Computed values

## HfCaO3 (P4/mbm, no. 127)
r²SCAN results
energy separation between the two highest valence bands: 0.00 eV

## KLiRhF5 (C2/c)
r²SCAN results
K-site Vzz: 3.03 ×10²¹ V/m²
electric field gradient asymmetry η at the potassium nucleus: 0.22
K quadrupolar coupling constant CQ (absolute value): 4.41 MHz
highest K NQR frequency: 2.22 MHz
Li-site Vzz: 0.053 ×10²¹ V/m²
electric field gradient asymmetry η at the lithium nucleus: 0.65

## YSc3Ni2 (Pmc21)
r²SCAN results
unscreened Drude plasma frequency ħω_p: 2.53 eV
lowest bare plasma energy over all polarisations: 1.82 eV
energy of the lowest-lying plasmon: 12.80 eV
−ε′/ε″ (633 nm): 0.07
solar absorptance at zero transmittance: 45 %
visible light transmission (VLT) through a 10 nm film: 29 %

## CoLa2F8 (C2/m, no. 12)
r2SCAN+U results
elastic stiffness constant C44: 21.0 GPa
elastic stiffness constant C55: 56.3 GPa
elastic stiffness constant C66: 10.1 GPa
elastic stiffness constant C15: -16.7 GPa
elastic stiffness constant C25: 28.4 GPa
elastic stiffness constant C35: 9.7 GPa

## Zn12Mg5Ba2 (R-3m, no. 166)
r²SCAN results
σ_abs/V for a small spherical nanoparticle in water at λ = 400–700 nm: 13 μm²/μm³
σ_abs/V for a small spherical nanoparticle in water at λ = 700–1350 nm: 2.8 μm²/μm³

## C12H36Cl3CrO6S6 (R-3)
r2SCAN+rVV10 results
Bader volume averaged over Cr sites: 7.6 Å3
Bader volume averaged over H sites: 6.0 Å3
Bader volume averaged over C sites: 10.9 Å3
Bader volume averaged over O sites: 15.2 Å3
Bader volume averaged over S sites: 16.4 Å3
Bader volume averaged over Cl sites: 36.9 Å3

## Sn2In3RhSr3 (P-62m, no. 189)
r²SCAN results
partial DOS of Sr 4d states at EF per eV and Sr atom: 0.59
partial DOS of Rh 4d states at EF per eV and Rh atom: 0.71
partial DOS of In 5s states at EF per eV and In atom: 0.091
partial DOS of In 5p states at EF per eV and In atom: 0.68
partial DOS of Sn 5s states at EF per eV and Sn atom: 0.022
partial DOS of Sn 5p states at EF per eV and Sn atom: 0.54

## Cu3Hf3S8 (R-3m)
r²SCAN results
partial DOS of Cu 3d states at EF per eV and Cu atom: 0.48
partial DOS of Hf 5d states at EF per eV and Hf atom: 0.085
partial DOS of S 3p states at EF per eV and S atom: 0.23